First-principles data

r²SCAN run on RuCu6Ni2 (Immm, No. 71) finished: bulk modulus = 183 GPa